DFT results

Formula; Space group; System; Theory; Remark; Result
gold silver antimonide AuAgSb; P4/nmm; on the lattice of AuCuSb; DFT (LDA); -; computed band gap 0.00 eV
manganese arsenide MnAs; P63/mmc; started as wurtzite; DFT-PBE; "not the ground state; doubtful"; mean Fermi velocity 3.417 10⁵ m/s